Calculated properties

Sn_4 supported on non-terminated Si(100) with a p(2×2) buckled-dimer structure, minimum-energy configuration found, non-reacted with the surface; DFT-PBEsol (remark: the same calculation in r2SCAN+rVV10 missed its lab check; the program warned about an electronic state; the flat form isn't level); average binding energy per atom of the supported cluster, free-atom reference (positive = bound) 3.81 eV
bixbyite indium oxide [Ia$\bar{3}$], Al$_{\mathrm{In}}$, indium site of S$_{6}$ point symmetry, charge q = +2, scattering from mobile carriers omitted, [defect] = 1 × 10²⁶ m⁻³, temperature 300 K, relaxation-time approx.; HSE06 (partly with r2SCAN force constants) + T-matrix and Boltzmann transport (remark: the same calculation in r2SCAN missed its lab check on dopants that give free carriers; the defect's scattering is probably a little low; rough, as an atom is too loosely held to be harmonic); upper cutoff frequency for 50% of the cumulative phonon thermal conductivity 1.7 THz; phonon mean free path at 50% cumulative thermal conductivity 56 nm
elementary step Al(N(CH$_{3}$)$_{2}$)(acac)_ad → Al(acac)_ad + N(CH$_{3}$)$_{2}$_ad on the Al/Sc-terminated (111) face of Al$_{3}$Sc, acac: acetylacetonate; harmonic transition-state theory on RPBE//rev-vdW-DF2; base-10 logarithm of the forward reaction rate constant in s⁻¹ at 200 °C 3.0; base-10 logarithm of the forward reaction rate constant in s⁻¹ at 300 °C 4.7; base-10 logarithm of the forward reaction rate constant in s⁻¹ at 400 °C 5.9; log10 k$_{b}$ (s⁻¹ per site, unit coverages) at 300 °C 6.1
one Fe atom on free-standing monolayer 1T-HfS2 with two S vacancies, one in each face and as close as they can be; RPBE on r2SCAN+rVV10 geometries (remark: the same calculation in r2SCAN+rVV10 missed its lab check); binding strength at the deepest site, measured from the isolated atom (positive if bound) 3.63 eV; transition-state energy for penetration relative to the free atom -1.96 eV; ΔE$_{min}$ (ref. adatom on pristine sheet) -0.42 eV; energy relative to an adatom on the pristine sheet at the transition state for passing through 1.25 eV
F adatom on Mo(110); optB88-vdW//rev-vdW-DF2 (remark: the same calculation in rev-vdW-DF2 missed its lab check on binding energies); harmonic Gibbs free energy of adsorption at 10 Pa and 200 °C -4.17 eV; harmonic Gibbs free energy of adsorption at 10 Pa and 300 °C -3.96 eV; harmonic Gibbs free energy of adsorption at 10 Pa and 400 °C -3.75 eV
S on the Al sublattice at the metastable structure of the Σ5 (310)[001] symmetric tilt boundary in θ-CuAl$_{2}$, A = 0.91 nm² per solute; RPBE (remark: not checked against measurements); change in Griffith work of interfacial separation per solute atom (Rice-Wang, negative if embrittling), solute kept at the site where cleavage finds it -0.06 eV
substrate-free HfO$_{2}$ film 6 cation layers thick, cut parallel to the (100) plane of the non-polar Pbcn crystal, indexed with a = 4.9 Å, b = 5.7 Å, c = 5.2 Å, coverage of 1 H$_{2}$O per 30 Å² on each surface; r2SCAN+rVV10 (remark: not checked against measurements); surface stress f along the 5.20 Å cell axis (f > 0 for tension) -2.16 N/m; surface stress σ$_{s}$ perpendicular to the 5.20 Å cell vector (negative if compressive) -0.05 N/m; abs. shear surface stress (along the 5.20 Å cell axis) 0.00 N/m
α-cristobalite SiO2(101) with 4.9 single silanols per nm², etch step (*O)Si(CH3)3 + H2O(g) → *OH + Si(CH3)3(OH)(g) (H2O breaking the last Si-O back bond), 1.63 nm² cell; HSE06-D3(BJ)//r2SCAN+rVV10; calculated gap between the highest occupied and lowest unoccupied levels of the thin slab before reaction, including surface states 6.77 eV; highest occupied level of the slab relative to the vacuum level before reaction -7.97 eV; E$_{LUMO}$ (slab, before reaction, vs. vacuum) -1.21 eV; calculated gap between the highest occupied and lowest unoccupied levels of the thin slab at the TS, including surface states 5.81 eV; calculated HOMO–LUMO gap of the thin slab after the step (including surface states, any gaseous product removed) 7.76 eV; E$_{HOMO}$ − E$_{vac}$ of the slab (after the step, any gaseous product desorbed) -9.22 eV
dication [Ru(C$_{3}$H$_{6}$NO$_{3}$)(H$_{2}$O)$_{4}$]²⁺ in water, octahedral, doublet, ligand bound by 1 amine N and 1 carboxyl O, protonated at alcohol O; ligand, in any protonation state: L-serinate; ωB97M-V/SMD//B3LYP-D4 with no outer waters; HOMO eigenvalue -9.999 eV; E(LUMO) (may correspond to a diffuse state) -1.274 eV; continuum-model energy of solvation -973.8 kJ/mol; molecular dipole moment referenced to the center of mass 17.92 D
gaseous Ti(OtBu), name: (tert-butoxo)titanium; CCSD(T)//ωB97X-D3(BJ) (remark: not checked against measurements); vertical detachment energy (VDE) of the anion 0.98 eV
amorphous In-Ga-Zn oxide (In:Ga:Zn = 1:3:2), O atom (bonded to 3 In and 1 Zn; 3.16 Å from the defect) at an O vacancy (charge 0; the missing O was bonded to 1 In, 1 Ga and 1 Zn; nearest metals Ga at 1.4 Å, Zn at 1.6 Å, In at 2.4 Å, Ga at 3.1 Å and In at 3.4 Å); DFT (r2SCAN) (remark: such values missed their lab check; a learned potential made the glass); C_Q(¹⁷O) 2.78 MHz; η$_{Q}$ 0.40
the aqueous cleavage of the Si-O bond of Si(OH)2F-OSiH3 (a cluster model of SiO2) by NH3, 3 further explicit waters, etchant at 1 mol/L, associative path; ωB97M-V/C-PCM//B3LYP-D4 (remark: this method missed its lab check); Gibbs free energy of activation ΔG‡ at 25 °C for the greatest climb from the reactants or any previously reached minimum 101.1 kJ/mol; log10(k$_{Eyring}$/s⁻¹) per bond at 25 °C with 1 mol/L etchant -4.9
reaction Rh(CH2CHCH2)(CO)2(g) → Rh(s) + 1/2 CH3CHCH2(g) + 1/2 CH2CCH2(g) + 2 CO(g); ωB97M(2) with measured sublimation enthalpies (remark: the same calculation in ωB97M-V missed its lab check); reaction enthalpy at 298 K 1.08 eV
bare Cu(111) surface, reaction PhNMe2 → C8H10N* + H* (by C-H scission; PhNMe2 = N,N-dimethylaniline), cell footprint 0.88 nm²; r2SCAN+rVV10; Bader charge of the reacting C atom at the transition state 0.45 e; Bader charge of the reacting H atom at the transition state -0.23 e
gas-phase reaction BiBr2 → BiBr + Br; a collision-limit estimate on r2SCAN-D4//PBE0-D3(BJ) (remark: not checked against measurements; spin-orbit coupling is treated only roughly); upper bound on log10(k∞/s⁻¹) at 200 °C -9.0; upper bound on log10(k∞/s⁻¹) at 300 °C -4.8; upper bound on log10(k∞/s⁻¹) at 400 °C -1.9
Ti3P-type Ta$_{3}$Si; optB88-vdW//rev-vdW-DF2; enthalpy of formation at 298 K (harmonic approximation) -0.370 eV per atom
amorphous InGaZnO$_{4}$ cooled from the melt at 270 K/ps, O atom (neighbours Ga at 1.85 Å (which has 4 O), Ga at 1.96 Å (4 O), Zn at 2.00 Å (4 O); 2.29 Å from the defect) at an O vacancy (charge +2; the missing O was bonded to 1 In, 1 Ga and 1 Zn; nearest metals In at 1.9 Å, Zn at 2.0 Å, Ga at 2.5 Å, Ga at 3.1 Å and Ga at 3.3 Å), 1 eV line broadening, absolute energy scale set by the measured peak of ZnO; r2SCAN with half a core hole (remark: not checked against measurements; a learned potential made the glass); O K-edge σ$_{abs}$ at peak 1 of 4 1.45 Mb; σ$_{peak}$ (O K-edge, 2nd of 4 peaks) 1.07 Mb; σ$_{peak}$ (O K-edge XAS, peak 3 of 4) 0.60 Mb; cross section at the 4th of 4 maxima in the O K-edge XANES 0.50 Mb
hydroxylated α-Al$_{2}$O$_{3}$(0001) surface with 15.3 bridging OH groups per nm², surface O atom (bonded to H and 2 Al, and to Al of the adsorbate; donating 2 H bonds to O; 0.1 Å above the adsorbate-free surface's top heavy atom) beside the adsorbed product of the step O-H* + AlMe2(OiPr) → O-AlMe(OiPr)* + CH4, adsorbed at an areal density of 0.73/nm²; HSE06 ΔSCF on r2SCAN+rVV10 geometries (remark: its lab check passed, but had no case like this; the product may have lower forms); O 1s XPS peak position on a binding-energy scale zeroed at the adsorbate-free surface's vacuum level and calibrated with one measured line 536.14 eV; O 1s CLS relative to the substrate component 1.99 eV
gas-phase dissociative ionization e⁻ + BCl2(OtBu) → BCl(OtBu)⁺ + Cl + 2 e⁻; ωB97M-V//ωB97X-D3(BJ) (remark: not checked against measurements); E$_{th}$ (thermochemical, 0 K) 11.09 eV
Al(C$_{2}$H$_{5}$)$_{3}$ + AlH$_{3}$ → AlH(C$_{2}$H$_{5}$)$_{2}$ + AlH$_{2}$(C$_{2}$H$_{5}$) ligand-exchange transition state in the gas phase, step 2 of 2 along the singlet reaction coordinate; ωB97X-D3(BJ); imaginary frequency ν‡ (absolute value) 257 cm⁻¹; d(Al–Al) of the additional bond between the reactants 2.62 angstrom; Mayer bond order of the additional Al–Al bond between the two reactants 0.32; internuclear distance R(Al–H) of the additional bond between the two reactant fragments 2.49 angstrom; Mayer bond index of the additional Al–H bond joining the two reactants 0.13; sum of Hirshfeld atomic charges Σq over the fragment from reactant 1 0.07 e
Ba3Hg10In [Immm], r2SCAN structure, axes a < b < c; PBEsol + Boltzmann transport with a constant relaxation time (remark: the same calculation in r2SCAN missed its lab check on Hall coefficients for a constant mean free path; a component's sign depends on the scattering that is assumed); low-field ordinary Hall constant at 295 K for a field applied along the a direction (positive if hole-like) 1.80 ×10⁻¹⁰ m³/C; ordinary Hall effect (OHE) coefficient in a weak b-axis magnetic field at 295 K (negative for electrons) -0.170 ×10⁻¹⁰ m³/C; low-field ordinary R$_{H}$ (295 K, H ∥ c) -8.50 ×10⁻¹⁰ m³/C; orientation-averaged normal Hall coefficient at 295 K (low field, negative for n-type conduction) -2.29 ×10⁻¹⁰ m³/C
gas-phase reaction Sb(OMe)3 → SbH(OMe)2 + HCHO; CCSD(T)//PBE0-D3(BJ) (remark: not checked against measurements); enthalpy of reaction at 298 K 138.3 kJ/mol
the gas-phase dissociation CCl2BrI → CCl2Br + I; ωB97M-V//ωB97X-D3(BJ) (remark: not checked against measurements); dissociation energy at 0 K 1.57 eV
gas-phase dissociative ionization e⁻ + Si(NMe2)2(OEt) → Si(NMe2)(OEt) + NMe2⁺ + 2 e⁻; B2GP-PLYP-D3(BJ)//ωB97X-D3(BJ) (remark: not checked against measurements; a ground state's spin is unsure; the ion is taken intact, though it has a lower isomer); E$_{th}$ (thermochemical, 0 K) 10.70 eV